cubic TiS2, (110) in-plane biaxial strain of -2% | PET-OMAD-S+D3(BJ) (machine-learned potential) | E_strain 5.492 meV per atom | avg. in-plane stress (+ = tension) -2.618 GPa
beta-CuGaO2, -2.4% [001] uniaxial strain | PBEsol | E_strain 2.792 meV per atom | applied uniaxial stress (σ > 0 for tension) -3.035 GPa
Mg6SSeTe4 [P3m1], +2.25% shear strain between [0001] and [11-20] | SevenNet-l3i5+D3(BJ) (machine-learned potential) | E_strain 0.533 meV per atom | tangential stress 0.256 GPa
A15 V3Pd, shear strain of +3.6% between the [110] and [001] directions | MACE-MPA-0 (machine-learned potential) | E_strain 3.214 meV per atom | tangential stress 2.074 GPa